Simulation summary

B6P2AsSb3 (space group P3m1, trigonal) was studied in HISS+SOC, where its calculated lowest direct band-gap energy E_dir equals 1.805 eV and its harmonic mean of the directional hole effective masses equals 0.283 m₀.
Within optPBE-vdW, Ta2Zr3VN6 (space group P-6m2) is found to have a D(E) averaged from about 0.4 eV below to about 0.4 eV above E_F of 0.434 states/eV per atom.
Within DFT (LDA), Cu2HgTiTe4 (space group I-42m, tetragonal) is found to have a cell volume per atom of 27.7 Å³/atom.
CsKBi2O4 (space group C2, monoclinic) was studied in DFT-r2SCAN, where its average bond length from Cs to its 6 closest atoms equals 3.020 angstrom.
Within PET-MAD-S 1.6 (machine-learned potential), CsRbHfBr4I2 (space group Cm, monoclinic) is found to have a formation energy per atom of -1.88 eV/atom.
BaPd3Ga2 (space group P6/mmm, hexagonal) was studied in BEEF-vdW, where its minimum optical phonon frequency ω_min at the Γ point (imaginary modes negative) equals 39.71 cm-1.
Within DFT-PBEsol, C2GeSi5 (space group P3m1, trigonal) is found to have a D(E) averaged from about 0.2 eV below to about 0.2 eV above E_F of 0.289 states/eV per atom.
Within evGW0@PBEsol, Sc2BiSbSe4Te2 (space group Cm) is found to have a calculated lowest direct band-gap energy E_dir of 1.528 eV.